First-principles data

formula	space group	method	formation energy [eV/atom]
Ga₂AuAgSe₄	I4̄	HSE06 hybrid DFT	-0.50